First-principles data

## amorphous SiO2 (1.4 free OH per nm²), ligand transfer O* + SOCl2 → O-SOCl* + Cl*, which hands Cl to a top Si atom (originally bonded to 4 O), 1.45 nm² slab cell
r²SCAN+rVV10 results
remark: one patch of a glass that a learned potential made; the site is in a strained three-membered ring; the surface is metastable, as it has a lower form
Bader charge on the reacting Si atom in the transition state: 3.25 e
Bader charge on the reacting O atom in the transition state: -1.47 e
Bader charge on the reacting S atom in the transition state: 1.84 e
Bader charge on the reacting Cl atom in the transition state: -0.45 e

## a-Si3N4 with 4.3 NH2/nm² and 4.3 NH/nm², reaction RuCpEt(CO)2 → RuC9H10O2* (in which the surface's Si-N bond parts; RuCpEt(CO)2 = dicarbonyl(cyclopentadienyl)(ethyl)ruthenium) at a full inhibitor layer of acetic acid (bound by AcOH + NH2* → C2H3O2* + NH3; 4.3 per nm²), in-plane cell area 1.16 nm²
r²SCAN+rVV10 results
remark: one patch of a glass that a learned potential made; the slab has a lower form
Bader charge on the reacting Si atom in the transition state: 3.18 e
Bader charge on the reacting N atom in the transition state: -1.65 e
Bader charge on the reacting C atom in the transition state: 0.96 e
Bader charge on the reacting O atom in the transition state: -1.28 e